Calculated properties

## Ga2 Sr3 Zn2 [C2/m]
DFT (r2SCAN) results
Re(ε) at 633 nm: -3.2
Im(ε) at 633 nm: 14

## C$_2$H$_5$N$_9$O [P2$_1$/c]
r2SCAN + SOC results
valence-band spin splitting: 0.00 meV
spin-splitting parameter α of the valence band: 0.00 eV Å
conduction-band spin splitting Δ$_c$: 0.00 meV
k-linear conduction-band spin-splitting coefficient: 0.00 eV Å

## Mg1 Ni1 O3 [Pnma]
r2SCAN + SOC results
valence-band spin splitting: 0.00 meV
spin-splitting parameter α of the valence band: 0.00 eV Å
conduction-band spin splitting Δ$_c$: 0.00 meV
k-linear conduction-band spin-splitting coefficient: 0.00 eV Å

## Rb1 S3 Te1 [P-1]
r2SCAN+rVV10 results
conduction-band effective mass: 0.59 m_0

## Ge2 La5 Sb2 [Cmce]
r2SCAN+rVV10 results
magnetisation μ$_{0M}$: 0.030 T
spin polarization at the Fermi level: 29 %

## Ag1 K1 Po1 [P4/nmm]
r2SCAN+rVV10 results
valence-band separation E$_{v1}$ − E$_{v2}$: 0.00 eV

## Al1 O8 Rb1 S2 [C2/m]
DFT (r2SCAN) results
average Bader volume of Rb: 26.0 Å³
average Bader volume of Al: 3.2 Å³
average Bader volume of S: 3.4 Å³
average Bader volume of O: 15.3 Å³

## Cs2 H6 In1 Na1 [Fm-3m]
r2SCAN shifted to the HSE06 gap results
long-wavelength refractive index: 1.90
electronic part of the relative permittivity (ε$_{el}$): 3.61
index of refraction at 589 nm: 1.97
direct absorption onset at α = 1 μm⁻¹: 4.06 eV
computed absorption threshold measured from the band-gap energy: 1.85 eV
direct absorption onset at α = 10 μm⁻¹: 4.77 eV